Simulation summary

reduced-density amorphous InGaZnO4 (ρ = 4.75 g cm⁻³), In atom (with a share of the trapped electrons; neighbours O at 2.11, 2.15, 2.20 and 2.24 Å; nearest metal Ga at 2.88 Å; 1.74 Å from the defect) at an O vacancy (charge 0; the missing O was bonded to 2 In and 1 Ga; nearest metals Ga at 1.4 Å, In at 1.7 Å, In at 2.3 Å, Ga at 3.3 Å and Zn at 3.8 Å)
functional: DFT (r2SCAN)
remark: a learned potential made the glass
increase in s-electron count within the atomic sphere relative to the same atom without the defect: 0.07

a-Ga2O3, Ga atom (with a share of the trapped electrons; neighbours O at 1.86, 1.90 and 1.98 Å; nearest metal Ga at 2.36 Å; 3.91 Å from the defect) at an O vacancy holding one H (charge -1; as H on metal; the missing O was bonded to 3 Ga; nearest metals Ga at 1.6 Å, Ga at 1.9 Å, Ga at 2.4 Å, Ga at 3.2 Å and Ga at 3.5 Å)
functional: DFT (r2SCAN)
remark: a learned potential made the glass; metals trap two of the electrons, and in HSE06 such forms are almost never as stable as charge +1
increase in s-electron count within the atomic sphere relative to the same atom without the defect: 0.11

amorphous In-Ga-Zn oxide (In:Ga:Zn = 2:1:2), In atom (with a share of the trapped electrons; neighbours O at 2.04, 2.18 and 2.19 Å; nearest metal Zn at 2.56 Å; 1.87 Å from the defect) at an O vacancy (charge 0; the missing O was bonded to 2 In and 2 Zn; nearest metals Zn at 1.8 Å, In at 1.9 Å, Zn at 2.2 Å, In at 2.5 Å and In at 2.9 Å)
functional: DFT (r2SCAN)
remark: a learned potential made the glass; it may ionize in a larger cell
increase in s-electron count within the atomic sphere relative to the same atom without the defect: 0.11

amorphous In-Ga mixed oxide with a molar In-to-Ga ratio of 1:1, In atom (with a share of the trapped electrons; neighbours O at 2.08, 2.10 and 2.10 Å; nearest metal In at 2.83 Å; 3.16 Å from the defect) at an O vacancy holding one H (charge -1; as H on metal; the missing O was bonded to 2 In and 1 Ga; nearest metals Ga at 1.7 Å, In at 2.3 Å, In at 2.4 Å, Ga at 3.1 Å and In at 3.2 Å)
functional: DFT (r2SCAN)
remark: a learned potential made the glass; metals trap two of the electrons, and in HSE06 such forms are almost never as stable as charge +1
increase in s-electron count within the atomic sphere relative to the same atom without the defect: 0.12

amorphous In-Zn mixed oxide with a molar In-to-Zn ratio of 1:1, Zn atom (with a share of the trapped electrons; neighbours O at 1.99, 2.01 and 2.05 Å; nearest metal Zn at 2.64 Å; 1.55 Å from the defect) at an O vacancy (charge 0; the missing O was bonded to 1 In and 3 Zn; nearest metals Zn at 1.5 Å, Zn at 1.7 Å, Zn at 1.7 Å, Zn at 2.7 Å and In at 3.0 Å)
functional: DFT (r2SCAN)
remark: a learned potential made the glass; it may ionize in a larger cell; includes a lasting rearrangement of the glass
increase in s-electron count within the atomic sphere relative to the same atom without the defect: 0.08

amorphous mixed oxide of indium, gallium and zinc in the atomic proportions 5:1:6, Zn atom (with a share of the trapped electrons; neighbours O at 1.98, 1.98 and 1.99 Å; nearest metal In at 2.61 Å; 4.49 Å from the defect) at an O vacancy holding one H (charge -1; as H on metal; the missing O was bonded to 1 In, 1 Ga and 1 Zn; nearest metals Ga at 1.6 Å, In at 2.2 Å, Zn at 2.9 Å, In at 3.3 Å and In at 3.5 Å)
functional: DFT (r2SCAN)
remark: a learned potential made the glass; it may ionize in a larger cell; metals trap two of the electrons, and in HSE06 such forms are almost never as stable as charge +1
increase in s-electron count within the atomic sphere relative to the same atom without the defect: 0.06

amorphous mixed oxide of indium, gallium and zinc in the atomic proportions 4:2:3, Zn atom (with a share of the trapped electrons; neighbours O at 1.86, 2.00 and 2.21 Å; nearest metal In at 2.60 Å; 1.64 Å from the defect) at an O vacancy holding one H (charge -1; as H on metal; the missing O was bonded to 1 In, 1 Ga and 2 Zn; nearest metals Zn at 1.6 Å, In at 2.0 Å, In at 2.2 Å, Zn at 2.3 Å and Ga at 3.0 Å)
functional: DFT (r2SCAN)
remark: a learned potential made the glass; it may ionize in a larger cell; metals trap two of the electrons, and in HSE06 such forms are almost never as stable as charge +1
increase in s-electron count within the atomic sphere relative to the same atom without the defect: 0.07

amorphous In-Ga-Zn oxide (In:Ga:Zn = 1:3:6), In atom (with a share of the trapped electrons; neighbours O at 2.18, 2.22, 2.28 and 2.28 Å; nearest metal Zn at 2.94 Å; 2.71 Å from the defect) at interstitial H (charge -1; as a hydroxyl; nearest metals Zn at 2.4 Å, Zn at 2.4 Å, Zn at 2.6 Å, Zn at 2.7 Å and In at 2.7 Å)
functional: DFT (r2SCAN)
remark: a learned potential made the glass; it may ionize in a larger cell; metals trap two of the electrons, and in HSE06 such forms are almost never as stable as charge +1
increase in s-electron count within the atomic sphere relative to the same atom without the defect: 0.16

amorphous mixed oxide of indium, gallium and zinc in the atomic proportions 3:1:2, In atom (with a share of the trapped electrons; neighbours O at 2.07, 2.13, 2.27 and 2.34 Å; nearest metal In at 2.97 Å; 1.72 Å from the defect) at an O vacancy (charge 0; the missing O was bonded to 4 In; nearest metals In at 1.7 Å, In at 2.1 Å, In at 2.2 Å, In at 2.4 Å and Ga at 3.4 Å)
functional: DFT (r2SCAN)
remark: a learned potential made the glass; includes a lasting rearrangement of the glass
increase in s-electron count within the atomic sphere relative to the same atom without the defect: 0.13

amorphous mixed oxide of indium, gallium and zinc in the atomic proportions 2:3:1, Ga atom (with a share of the trapped electrons; neighbours O at 1.86, 1.92 and 1.94 Å; nearest metal In at 2.70 Å; 3.41 Å from the defect) at interstitial H (charge -1; as a hydroxyl; nearest metals Zn at 2.5 Å, Ga at 2.6 Å, In at 2.8 Å, In at 2.9 Å and In at 3.0 Å)
functional: DFT (r2SCAN)
remark: a learned potential made the glass; metals trap two of the electrons, and in HSE06 such forms are almost never as stable as charge +1; includes a lasting rearrangement of the glass
increase in s-electron count within the atomic sphere relative to the same atom without the defect: 0.12

amorphous mixed oxide of indium, gallium and zinc in the atomic proportions 2:1:1, In atom (with a share of the trapped electrons; neighbours O at 2.10, 2.15, 2.15 and 2.18 Å; nearest metal In at 2.91 Å; 1.9 Å from the defect) at an O vacancy (charge 0; the missing O was bonded to 4 In; nearest metals In at 1.9 Å, In at 2.2 Å, In at 2.6 Å, In at 2.7 Å and Zn at 3.2 Å)
functional: DFT (r2SCAN)
remark: a learned potential made the glass
increase in s-electron count within the atomic sphere relative to the same atom without the defect: 0.07

amorphous mixed oxide of indium, gallium and zinc in the atomic proportions 4:1:1, In atom (with a share of the trapped electrons; neighbours O at 2.18, 2.21, 2.27 and 2.55 Å; nearest metal In at 2.73 Å; 3.71 Å from the defect) at an O vacancy holding one H (charge -1; as H on metal; the missing O was bonded to 3 In and 1 Zn; nearest metals Zn at 1.6 Å, In at 2.1 Å, In at 2.2 Å, In at 3.6 Å and In at 3.7 Å)
functional: DFT (r2SCAN)
remark: a learned potential made the glass; it may ionize in a larger cell; metals trap two of the electrons, and in HSE06 such forms are almost never as stable as charge +1; includes a lasting rearrangement of the glass
increase in s-electron count within the atomic sphere relative to the same atom without the defect: 0.24

amorphous mixed oxide of indium, gallium and zinc in the atomic proportions 1:4:1, Ga atom (with a share of the trapped electrons; neighbours O at 1.91, 1.99, 2.05 and 2.06 Å; nearest metal Ga at 2.51 Å; 1.42 Å from the defect) at an O vacancy (charge 0; the missing O was bonded to 3 Ga; nearest metals Ga at 1.4 Å, Ga at 1.6 Å, Ga at 2.1 Å, Ga at 2.8 Å and Ga at 3.4 Å)
functional: DFT (r2SCAN)
remark: a learned potential made the glass
increase in s-electron count within the atomic sphere relative to the same atom without the defect: 0.11

amorphous In-Ga oxide (In:Ga = 3:1), In atom (with a share of the trapped electrons; neighbours O at 2.19, 2.20, 2.25, 2.27 and 2.29 Å; nearest metal In at 3.04 Å; 1.97 Å from the defect) at an O vacancy (charge 0; the missing O was bonded to 3 In; nearest metals In at 1.7 Å, In at 2.0 Å, In at 2.1 Å, In at 3.7 Å and In at 3.7 Å)
functional: DFT (r2SCAN)
remark: a learned potential made the glass; the structure isn't a minimum in HSE06; it may ionize in a larger cell
increase in s-electron count within the atomic sphere relative to the same atom without the defect: 0.07

amorphous mixed oxide of indium, gallium and zinc in the atomic proportions 1:1:2, Ga atom (with a share of the trapped electrons; neighbours O at 1.87, 1.87, 2.16 and 2.34 Å; nearest metal Ga at 2.68 Å; 1.59 Å from the defect) at an O vacancy (charge 0; the missing O was bonded to 2 Ga and 1 Zn; nearest metals Ga at 1.6 Å, Ga at 1.6 Å, Zn at 2.4 Å, Zn at 3.2 Å and Zn at 3.6 Å)
functional: DFT (r2SCAN)
remark: a learned potential made the glass
increase in s-electron count within the atomic sphere relative to the same atom without the defect: 0.09

amorphous In-Ga mixed oxide with a molar In-to-Ga ratio of 2:1, In atom (with a share of the trapped electrons; neighbours O at 2.10, 2.14, 2.16 and 2.32 Å; nearest metal In at 2.79 Å; 2.38 Å from the defect) at interstitial H (charge -1; as a hydroxyl; nearest metals Ga at 2.4 Å, In at 2.4 Å, Ga at 2.4 Å, In at 2.7 Å and Ga at 2.7 Å)
functional: DFT (r2SCAN)
remark: a learned potential made the glass; the structure isn't a minimum in HSE06; metals trap two of the electrons, and in HSE06 such forms are almost never as stable as charge +1
increase in s-electron count within the atomic sphere relative to the same atom without the defect: 0.06